Simulation summary

Calculations on Pd7Zn (I4/mmm, #139) with PET-OMAD-S (machine-learned potential) yield a shear modulus (Hill average) of 47.93 GPa, a Young's modulus (Hill average) of 132.3 GPa, an elastic constant C11 of 215.5 GPa, an elastic constant C12 of 169.7 GPa, an elastic constant C13 of 169.7 GPa and an elastic constant C33 of 212.8 GPa.

With SCAN, we obtain for WAu3 (Pmmm, #47) (remark: doubtful: it includes the strain energy of another functional's geometry) an energy of formation of 0.3 eV per atom.